DFT results

amorphous SiO2 with 4.1 OH per nm², acetone adsorbed, 1.45 nm² cell | transition-state theory on r²SCAN+rVV10 (remark: not checked against measurements; one patch of a glass that a learned potential made; the slab has a lower form) | Arrhenius desorption activation energy of the intact molecule at 250 °C 1.06 eV | log10 of the frequency factor for molecular desorption in s⁻¹ at 250 °C 17.5 | common logarithm of k_des in s⁻¹ for the molecularly adsorbed species leaving intact at 150 °C 4.9 | common logarithm of k_des in s⁻¹ for the molecularly adsorbed species leaving intact at 250 °C 7.3 | common logarithm of k_des in s⁻¹ for the molecularly adsorbed species leaving intact at 350 °C 8.9 | common logarithm of k_des in s⁻¹ for the molecularly adsorbed species leaving intact at 450 °C 10.1
amorphous Si3N4 with 4.3 NH2 and 4.3 NH per nm², carrying the product of RuO4 → RuO4* (with new covalent bonds), H2 adsorbed, 1.16 nm² supercell | transition-state theory on optB88-vdW//r²SCAN+rVV10 (remark: not checked against measurements; one patch of a glass that a learned potential made; the precursor's own reaction is doubtful; the slab has a lower form) | Arrhenius desorption activation energy of the intact molecule at 250 °C 0.02 eV | common logarithm of k_des in s⁻¹ for the molecularly adsorbed species leaving intact at 150 °C 12.7 | common logarithm of k_des in s⁻¹ for the molecularly adsorbed species leaving intact at 250 °C 12.7 | common logarithm of k_des in s⁻¹ for the molecularly adsorbed species leaving intact at 350 °C 12.7 | common logarithm of k_des in s⁻¹ for the molecularly adsorbed species leaving intact at 450 °C 12.7
a-Al2O3 slab with 7.2 surface OH per nm², Mo(CO)6 adsorbed on a full inhibitor layer of methanethiol (bound by MeSH + OH* → CH3S* + H2O; 4.5 per nm²), 1.11 nm² supercell | transition-state theory on rev-vdW-DF2//r²SCAN+rVV10 (remark: not checked against measurements; one patch of a glass that a learned potential made; the slab has a lower form; with estimated vibrations) | Arrhenius desorption activation energy of the intact molecule at 250 °C 0.43 eV | common logarithm of k_des in s⁻¹ for the molecularly adsorbed species leaving intact at 150 °C 11.3 | common logarithm of k_des in s⁻¹ for the molecularly adsorbed species leaving intact at 250 °C 12.3 | common logarithm of k_des in s⁻¹ for the molecularly adsorbed species leaving intact at 350 °C 12.9
a-HfO2 slab with 6.7 surface OH per nm², MoCl5 adsorbed on a full inhibitor layer of acetic acid (bound by AcOH + OH* → C2H3O2* + H2O; 6.7 per nm²), 1.19 nm² supercell | transition-state theory on r²SCAN+rVV10 (remark: not checked against measurements; one patch of a glass that a learned potential made; with estimated vibrations) | Arrhenius desorption activation energy of the intact molecule at 400 °C 1.30 eV | log10 of the frequency factor for molecular desorption in s⁻¹ at 400 °C 19.1 | common logarithm of k_des in s⁻¹ for the molecularly adsorbed species leaving intact at 250 °C 6.5 | common logarithm of k_des in s⁻¹ for the molecularly adsorbed species leaving intact at 400 °C 9.3 | common logarithm of k_des in s⁻¹ for the molecularly adsorbed species leaving intact at 550 °C 11.1
1 ML H(fcc)/Ru(0001), bis(ethylcyclopentadienyl)ruthenium adsorbed, 1.01 nm² supercell | transition-state theory on rev-vdW-DF2//r²SCAN+rVV10 (remark: not checked against measurements; another reaction may be faster) | Arrhenius desorption activation energy of the intact molecule at 250 °C 0.75 eV | common logarithm of k_des in s⁻¹ for the molecularly adsorbed species leaving intact at 150 °C 8.0 | common logarithm of k_des in s⁻¹ for the molecularly adsorbed species leaving intact at 250 °C 9.7 | common logarithm of k_des in s⁻¹ for the molecularly adsorbed species leaving intact at 350 °C 10.8 | common logarithm of k_des in s⁻¹ for the molecularly adsorbed species leaving intact at 450 °C 11.6
bare W(110) slab, H2 adsorbed on a full inhibitor layer of aniline (bound by aniline → C6H6N* + ½ H2; 2.0 per nm²), 1.48 nm² supercell | transition-state theory on r²SCAN+rVV10 (remark: this method missed its lab check on layers' densities and losses; includes a rearrangement of the surface; the adsorbed molecule has a nearly broken bond) | Arrhenius desorption activation energy of the intact molecule at 250 °C 0.36 eV | log10 of the frequency factor for molecular desorption in s⁻¹ at 250 °C 15.3 | common logarithm of k_des in s⁻¹ for the molecularly adsorbed species leaving intact at 150 °C 11.0 | common logarithm of k_des in s⁻¹ for the molecularly adsorbed species leaving intact at 250 °C 11.8 | common logarithm of k_des in s⁻¹ for the molecularly adsorbed species leaving intact at 350 °C 12.4 | common logarithm of k_des in s⁻¹ for the molecularly adsorbed species leaving intact at 450 °C 12.8